| formula | symmetry | system | method | remark | valence band maximum below the vacuum level [eV] | experiment |
|---|---|---|---|---|---|---|
| WMoSSe3 | Pmn21 | sheet, 4 layers | HSE06@PBE | doubtful | 4.4 | - |
| boron nitride (BN) | P-6m2 | two-dimensional crystal, thickness of 3 layers | r²SCAN+rVV10 | - | 6.0 | - |
| CuPt-ordered In0.5Al0.5P | R3m | (11-20) surface plane, slab thickness = 6.1 Å | HSE06@PBE | - | 5.9 | - |
| SnGe3I8 | R-3m | sheet, 1 layer | LDA | - | 5.7 | - |
| InCl | - | (001) film, about 9 Å thick | PBEsol | - | 5.1 | - |
| cubic tripotassium antimonide | - | (110) surface plane, slab thickness = 5.9 Å | PBEsol | - | 2.3 | K3Sb (phase not stated): ionisation energy 2.6 eV (film, photoelectric threshold energy, photoemission threshold) |
| ordered In0.5Ga0.5Sb | P3m1 | (11-20) surface plane, slab thickness = 9.1 Å | HSE06+D3(BJ) | - | 5.1 | - |
| ordered Ga0.75Al0.25As | Cm | (010) surface plane, slab thickness = 10.2 Å | PW91 | - | 5.1 | - |